crystal, symmetry, case, method, shortest P-Si distance [Å], distance of P from the nearest ideal Ti site (a vacated one) [Å]
titanium disilicide, "Cmcm, orthorhombic", "P trapped at a vacancy of Ti, P coordinated by 8 Si", r2SCAN, 2.30, 0.72